Q: What does r²SCAN+rVV10 give for ordered Mg0.2Hg0.8Se (#119)?
A: The formation energy is -0.47 eV per atom.

Q: What does r²SCAN+rVV10 give for K2Zr2O5 (#52)?
A: The formation energy is -3.11 eV per atom.

Q: What does r²SCAN give for Ba2PCl (#166)?
A: The formation energy is -1.97 eV per atom.

Task: estimate the r²SCAN+rVV10 result for Hf3Zn5 (#63).
Answer: formation energy -0.25 eV per atom

Task: estimate the r²SCAN result for BaAg2Au4 (I4/mmm).
Answer: formation energy -0.37 eV per atom

Q: What does r²SCAN give for Y3SnSe2 (P-3m1)?
A: The formation energy is -1.62 eV per atom.

Task: estimate the r²SCAN result for TiNb2C2 (#166).
Answer: formation energy -0.77 eV per atom

Q: What does HSEsol give for Cu2InAlSe2S2 (P1)?
A: The formation energy is -0.76 eV per atom.

Task: estimate the r²SCAN+rVV10 result for Ba2SnSe2S2 (#40).
Answer: formation energy -1.67 eV per atom

Q: What does r²SCAN+U give for RaCo2(PO4)2 (#147)?
A: The formation energy is -2.42 eV per atom.

Task: estimate the r²SCAN+rVV10 result for DySnO3Cl (C2/m).
Answer: formation energy -2.71 eV per atom

Q: What does r²SCAN give for FeSb3O7 (#4)?
A: The formation energy is -1.41 eV per atom.

Q: What does HSE06+D3 give for Bi4SiS7 (#164)?
A: The formation energy is -0.29 eV per atom.

Task: estimate the r²SCAN result for Pt3SnBi2 (#63).
Answer: formation energy -0.37 eV per atom

Task: estimate the r²SCAN+rVV10 result for Li2SnSe3 (#9).
Answer: formation energy -0.95 eV per atom

Task: estimate the r²SCAN+rVV10 result for NdNi2Si2 (#139).
Answer: formation energy -0.84 eV per atom

Q: What does r²SCAN give for Ca3ZnSi2 (#62)?
A: The formation energy is -0.49 eV per atom.

Q: What does r²SCAN give for Mg2V4O9 (#15)?
A: The formation energy is -2.74 eV per atom.

Q: What does r²SCAN give for SrB2S4 (#14)?
A: The formation energy is -1.10 eV per atom.

Task: estimate the r²SCAN+rVV10 result for Li3LaBi2 (P-3m1).
Answer: formation energy -0.88 eV per atom

Task: estimate the HSE06+D3 result for BaZnCl4 (#52).
Answer: formation energy -2.17 eV per atom

Q: What does r²SCAN give for Ba6Ti7Ta9O42 (#143)?
A: The formation energy is -3.31 eV per atom.

Q: What does r²SCAN+rVV10 give for BaSiP2 (#15)?
A: The formation energy is -0.90 eV per atom.

Q: What does r²SCAN+rVV10 give for Mg2Hg (Pnma)?
A: The formation energy is -0.24 eV per atom.
As measured, Mg2Hg (phase not stated) has a formation enthalpy of -79.9 kJ/mol (298 K, Knudsen effusion mass spectrometry).